When LaPt2Si2 in P4/nmm is calculated with r2SCAN, the electron occupation of the 5d subshell per lanthanum atom is 2.3, the normalized first moment of the occupied La 5d projected density of states about EF is -2.99 eV, the electron occupation of the 4f subshell per lanthanum atom is 0.2, the normalized first moment of the occupied La 4f projected density of states about EF is -2.40 eV, the electron occupation of the 5d subshell per platinum atom is 8.9 and the normalized first moment of the occupied Pt 5d projected density of states about EF is -4.25 eV.